DFT results

Calculations on AcZnAl3 in I4mm with r2SCAN yield a partial DOS of Ac 6d states at E_F per eV and Ac atom of 0.32, a partial DOS of Ac 5f states at E_F per eV and Ac atom of 0.10, a partial DOS of Zn 3d states at E_F per eV and Zn atom of 0.008 and a partial DOS of Al 3p states at E_F per eV and Al atom of 0.17.
Calculations on triclinic FePS₃ in No. 2 with r2SCAN+rVV10 yield a net magnetic moment μ of 0.00 μB/atom.